First-principles data

Al3Ir (space group P6_3/mmc), freestanding 1.16-nm-thick (0001)-oriented thin film, 9-atomic-layer slab with two Al-terminated surfaces, each cleaved 1.32 Å above the underlying mixed Al–Ir layer by PBEsol on rescaled r2SCAN geometries (remark: this method missed its lab check on elements' work functions) => work function 3.74 eV
amorphous In-Zn oxide (In:Zn = 1:3), In atom (bonded to 6 O at 2.09 to 2.37 Å), defect-free, quenched sample 6 by DFT-r2SCAN (remark: such values missed their lab check, which had only other elements; a learned potential made the glass; the sign means little, as η is near 1) => quadrupole coupling C_Q of ¹¹⁵In 227 MHz, field-gradient asymmetry η 0.98
rutile tin dioxide, point defect Cu(Sn), μ_tot(q = +1) = 4 μB, μ_tot(q = 0) = 3 μB, q = 0 in a metastable atomic configuration by DD-r2SCAN (remark: the spin is unsure; from an extrapolated curve; such barriers missed their lab check, and real ones can be far lower) => classical capture barrier from the configuration-coordinate curves (electron capture at charge +1) 0.84 eV
metathesis reaction YCl3 + SiH2Cl2 → YHCl2 + SiHCl3 in the gas phase by transition-state theory with Eckart tunneling on PW6B95-D3(BJ)//ωB97X-D3(BJ) (remark: not checked against measurements; in ωB97M-V at 300 °C it's limited by the products' separation, so only an upper bound) => log10 of the rate constant in cm³ molecule⁻¹ s⁻¹ (100 °C, high-pressure limit) -28.7, log10 of the rate constant in cm³ molecule⁻¹ s⁻¹ (200 °C, high-pressure limit) -24.4, log10 of the rate constant in cm³ molecule⁻¹ s⁻¹ (300 °C, high-pressure limit) -21.6, log10 of the rate constant in cm³ molecule⁻¹ s⁻¹ (400 °C, high-pressure limit) -19.6
gallium nitride, S(N)-V(Ga) associate, charge-state-specific ground-state geometry by DFT-r2SCAN (remark: not checked against measurements) => relaxation volume (charge -1, Fermi level at the valence band top) 8.7 Å³, relaxation volume (charge -1, Fermi level at the conduction band bottom) 3.0 Å³, slope of the formation energy with tensile biaxial strain in the (001) plane (charge -1, Fermi level at the valence band top) -96 meV/%, slope of the formation energy with tensile strain under uniaxial stress along [100] (charge -1, Fermi level at the valence band top, minimum over orientations) -44 meV/%, slope of the formation energy with tensile strain under uniaxial stress along [100] (charge -1, Fermi level at the valence band top, maximum over orientations) -10 meV/%
partially Br-exchanged AlN(10-10) (4.3 NH2 per nm² replaced by Br), originally with one NH2 on each top Al and one H on each top N, reaction NH2(surface) + HBr(g) → Br(surface) + NH3(g), in-plane supercell area: 0.93 nm2 by HSE06//r2SCAN+rVV10 (remark: not checked against measurements) => mean reaction energy (from zero up to this coverage) -0.85 eV, mean reaction energy (from 2.2 per nm² up to this coverage) -0.77 eV
a-In-Ga-O (cation ratio In:Ga = 2:1), Ga atom (neighbours O at 1.87, 1.91, 1.92, 1.92 and 2.17 Å; nearest metal Ga at 2.94 Å; 3.84 Å from the defect) at interstitial H (charge +1; as a hydroxyl; nearest metals In at 2.3 Å, In at 2.6 Å, In at 2.7 Å, In at 2.7 Å and Ga at 3.0 Å) by HSE06 ΔSCF on r2SCAN geometries (remark: not checked against measurements; a learned potential made the glass; without the cell's charged background, about 0.2 eV higher per unit of positive charge) => core-level Ga 2p binding-energy shift (relative to its element's mean in the defect-free film) 0.05 eV
β-Si3N4(0001) surface with 6.0 NH2 and 6.0 NH groups per nm², C atom (in a molecule with no bond to the surface; bonded to 2 H and 2 C; one of 2 alike) of intact adsorbed BuOH, areal coverage of 0.67 per square nanometer by PBEsol ΔSCF on r2SCAN+rVV10 geometries (remark: its lab check passed, but had no case like this) => core-level C 1s binding energy (from the vacuum level of the adsorbate-free surface, calibrated to one measured line) 289.24 eV
O vacancy near the interface of Hf0.5Zr0.5O2 on SiO2 on Si(001), interface no. 4, lower (001) face of Si/amorphous SiO2, 2.2 Å from the interface into the SiO2, site coordinated by 2 Si by DFT-HSE06 (remark: one site in one model; this method missed its lab check) => isotropic Si-29 hyperfine coupling of the atom with the most spin (charge state +1) -1209.6 MHz
monoclinic ZrO2 (space group P21/c), Y on Zr's site next to interstitial H, charge +1, spin 1/2, about C1 symmetry, nucleus: O with 2 Zr at 2.03 to 2.10 Å and 1 Y at 2.16 Å, 2.74 Å from the atom with the most spin by PBEsol on HSE06 geometries (remark: a lower, rearranged state exists; the sign means little, as η is near 1) => quadrupole coupling eQVzz/h of ¹⁷O 1.18 MHz
amorphous InGaZnO_x (In/Ga/Zn molar ratio 5/1/3), In atom (bonded to 5 O; 3.77 Å from the defect) at an O vacancy holding one H (charge -1; as H on metal; the missing O was bonded to 1 In, 1 Ga and 1 Zn; nearest metals Zn at 1.5 Å, In at 2.1 Å, Ga at 2.5 Å, Zn at 3.3 Å and Zn at 3.4 Å) by LAK on r2SCAN geometries (remark: such values missed their lab check, which had only other elements; a learned potential made the glass; it may ionize in a larger cell; metals trap two of the electrons, and in HSE06 such forms are almost never as stable as charge +1; the sign means little, as η is near 1) => quadrupole coupling C_Q of ¹¹⁵In 329 MHz
gas-phase abstraction step Co(TMEDA)Cl2 + Cl → Co(CH3N(CH3)CH2CHN(CH3)CH3)Cl2 + HCl, tmeda: tetramethylethylenediamine by PW6B95-D3(BJ)//ωB97X-D3(BJ) (remark: the same calculation in ωB97M-V missed its lab check on transition metals' reaction enthalpies; spin-contaminated) => reaction enthalpy at 298 K -56.0 kJ/mol
Zr(CH2)(CH3)* → Zr(CH3)* + CH2* on aluminum-terminated D0₂₃-phase ZrAl3(110) by harmonic transition-state theory on r2SCAN+rVV10//rev-vdW-DF2 (remark: the same calculation in rev-vdW-DF2 missed its lab check on barriers; the saddle has no imaginary mode on a rigid slab) => log10 of the forward rate constant in s⁻¹ (200 °C) 1.6, log10 of the forward rate constant in s⁻¹ (300 °C) 3.6, log10 of the forward rate constant in s⁻¹ (400 °C) 5.0, log10 of the backward rate constant in s⁻¹ (300 °C, per site at unit coverages) 3.9
C2/m β-Ga2O3 with 8.33% Mn-for-Ga substitution (3.2×10²¹ dopants per cm³), dopants: neutral and periodic, site neighbors: 6 O, lattice: undoped r2SCAN, site symmetry: m, SOC: off by DFT-r2SCAN (remark: not checked against measurements; another form is close in energy, and other methods may prefer it) => shift of the valence band edge on doping (aligned at the host's cores) 0.009 eV, spectral weight kept by the valence band edge 78 %, share of the valence band edge on Mn 4.7 %, spin splitting of the valence band edge (minority minus majority) 0.017 eV, shift of the conduction band edge on doping (aligned at the host's cores) 0.211 eV, spectral weight kept by the conduction band edge 96 %
Mo-O bond cleavage in MoO2(OH)-OMoO2OH by (COOH)2(aq), with MoO2(OH)-OMoO2OH as a model cluster for MoO3, plus 3 explicit H2O, etchant conc. 1 M, route beginning with attachment of the incoming group to the metal by r2SCAN-D4/SMD//B3LYP-D4 (remark: this method missed its lab check; includes the metal's uptake of water; the metal may hold too few waters; forms with a further bridge, which can be much lower, were left out) => Gibbs energy of the reactant complex relative to the separated reactants (25 °C) 6.3 kJ/mol, Gibbs energy of the first transition state relative to the separated reactants (Mo-O forms, 25 °C) 21.6 kJ/mol, Gibbs energy of the first intermediate relative to the separated reactants (with the bond whole and a new group other than water on the metal, 25 °C) -18.1 kJ/mol, Gibbs energy of the second intermediate relative to the separated reactants (with the bond whole and a new group other than water on the metal, 25 °C) -32.1 kJ/mol, Gibbs energy of the third transition state relative to the separated reactants (Mo-O breaks, 25 °C) 2.3 kJ/mol, Gibbs energy of the product complex relative to the separated reactants (25 °C) -14.1 kJ/mol
a-In-Ga-O (cation ratio In:Ga = 1:5), Ga atom (bonded to 4 O; to 5 O without the defect; 3.43 Å from the defect) at an O vacancy holding one H (charge -1; as H on metal; the missing O was bonded to 1 In and 2 Ga; nearest metals In at 1.8 Å, Ga at 2.0 Å, Ga at 2.2 Å, Ga at 3.3 Å and Ga at 3.5 Å) by DFT-r2SCAN (remark: not checked against measurements; a learned potential made the glass; metals trap two of the electrons, and in HSE06 such forms are almost never as stable as charge +1; without the cell's charged background, about 0.2 eV higher per unit of positive charge; with the core hole its sign may differ) => initial-state Ga 1s binding-energy shift (relative to its element's mean in the defect-free film) 0.11 eV, initial-state Ga 1s binding-energy shift (relative to the same atom without the defect) 0.11 eV
cubic scandium oxide, Al(Sc)-F(O) associate, charge -1, C1 symmetry, atom: the defect's Al, with 5 O and 1 F as neighbours by HSE06 at r2SCAN's lattice => single-atom (Einstein) wavenumber (stiffest axis, with all other atoms held, 80-site cell, one k-point) 440 cm-1
silicon, Au(Si)-Bi(Si) associate, charge -1, spin 1/2, about C1 symmetry, nucleus: Si with 4 Si at 2.32 to 2.36 Å, 6.08 Å from the atom with the most spin by r2SCAN on HSE06 geometries => net spin on the atom (in its Voronoi cell) 0.021 electrons
a-Ga-Zn-O (cation ratio Ga:Zn = 2:1), Ga atom (with a share of the trapped electrons; neighbours O at 1.89, 1.89 and 1.92 Å; nearest metal Ga at 2.51 Å; 1.46 Å from the defect) at an O vacancy (charge 0; the missing O was bonded to 2 Ga and 1 Zn; nearest metals Ga at 1.5 Å, Ga at 1.6 Å, Zn at 3.3 Å, Ga at 3.3 Å and Ga at 3.5 Å) by DFT-r2SCAN (remark: not checked against measurements; a learned potential made the glass; with the core hole its sign may differ) => initial-state Ga 1s binding-energy shift (relative to its element's mean in the defect-free film) -0.28 eV, initial-state Ga 1s binding-energy shift (relative to the same atom without the defect) 0.09 eV
amorphous InGaZnO_x (In/Ga/Zn molar ratio 1/3/2), O atom (bonded to 2 Ga and 1 Zn; 2.94 Å from the defect) at an O vacancy (charge +2; the missing O was bonded to 1 In and 2 Ga; nearest metals Ga at 2.4 Å, In at 2.5 Å, Ga at 2.5 Å, Zn at 2.9 Å and Zn at 3.3 Å) by HSE06 on r2SCAN geometries (remark: such values missed their lab check; a learned potential made the glass) => quadrupole coupling C_Q of ¹⁷O 6.73 MHz
ruthenium (space group Fm-3m), fully relaxed (110)[1-10] shear deformation by DFT-r2SCAN => shear modulus (at small strain) 128 GPa
gaseous GeMe3(acac), name: (acetylacetonato)trimethylgermane by G0W0@ωB97X-D3(BJ)//ωB97X-D3(BJ) (remark: not checked against measurements) => binding energy of occupied level 20 (counted from the highest, with levels of like energy grouped) 21.9 eV, binding energy of occupied level 21 (counted from the highest, with levels of like energy grouped) 22.5 eV, binding energy of occupied level 22 (counted from the highest, with levels of like energy grouped) 22.8 eV, binding energy of occupied level 23 (counted from the highest, with levels of like energy grouped) 23.8 eV, binding energy of occupied level 24 (counted from the highest, with levels of like energy grouped) 24.7 eV, binding energy of occupied level 25 (counted from the highest, with levels of like energy grouped) 31.3 eV
zincblende cadmium sulfide, point defect K(Cd), chemical potentials referenced to the elemental phases by DFT-HSE06 (remark: not checked against measurements) => formation energy with Fermi level in mid gap 1.04 eV, most stable charge with Fermi level in mid gap -1 e, formation energy with Fermi level at valence band top (charge +2) 1.02 eV, formation energy with Fermi level at valence band top (charge +1) 1.11 eV, formation energy with Fermi level at valence band top (charge -1) 2.09 eV
HZO (space group Pc), Y(Hf)-Y(Zr) associate, polar orthorhombic phase, Hf and Zr in alternate (001) planes, charge -1, spin 1/2, about C1 symmetry, nucleus: Hf with 7 O at 2.06 to 2.22 Å, 2.12 Å from the atom with the most spin by DFT-HSE06 (remark: this charge is never the stable one; the isotropic part lacks core polarization) => principal ¹⁷⁷Hf hyperfine value (smallest in size) -17.8 MHz, principal ¹⁷⁷Hf hyperfine value (middle in size) -18.1 MHz, principal ¹⁷⁷Hf hyperfine value (largest in size) -19.9 MHz